Calculated properties

compound & symmetry & case & experiment & theory & result \\
\hline
dolomite CaMg(CO3)2 & R-3 & - & shear modulus 45.7 GPa (dolomite, 298 K, Voigt-Reuss-Hill average), Young's modulus 116.6 GPa (dolomite) & r2SCAN & shear elastic modulus 48 GPa; Young's modulus E 123 GPa \\
Ba$_{3}$Bi$_{4}$Br$_{8}$I$_{4}$Sr$_{9}$ & C2 & - & - & HSE06 & total magnetic moment per atom 0.0 Bohr magnetons per atom \\
CuNi2Te2 & Pmm2 & (010) surface, no spin & - & r2SCAN & work function φ 4.6 eV \\
ordered Zr$_{0.5}$Ti$_{0.5}$Ni & Amm2 & - & - & r2SCAN & ρ 7.05 g/cc; energy above the convex hull of competing phases 39 meV/atom; atomization energy per atom 5.31 eV per atom; density of states at the Fermi level 0.55 per eV per atom \\